First-principles data

According to r2SCAN, half-Heusler MgAuSn [F-43m] has a calculated band gap of 0.00 eV. At the r2SCAN level, the (001) surface of Fe₇Ge [I4/mmm] shows an adsorption energy of O by r2SCAN of -1.646 eV. According to r2SCAN, K2NaFeO3 [C2/m] has a largest atomic moment of 3.52 μB, a magnetisation of 0.00 T and a lead of parallel spins over the best other order of -106 meV per magnetic atom. According to r2SCAN, ZrBi [Cmcm] has a bulk modulus of 89 GPa.